Computed values

Cu2InGaSe4 (I-4), +2% uniaxial strain along [110], other dimensions held by r²SCAN => calculated band gap 0.24 eV
Ag₅Pt (No. 187) by EAM (force field) => volume 16.5 Å³/atom
WTiN₂ (No. 25) by r²SCAN => calculated band gap 0.00 eV
Hf2Ti3Mn (R-3m) by MACE-MPA-0 (machine-learned potential) => bulk modulus 143 GPa